* CuSc2InN (P4/mmm): GGA-PBEsol compression modulus 118 GPa
* ScHfV2P2 (I4mm): GGA-PBEsol compression modulus 174 GPa
* La2Co3AgSi4 (C222): SevenNet-0 (machine-learned potential) compression modulus 113 GPa
* TaTiZnGa (I-4m2): HSE compression modulus 146 GPa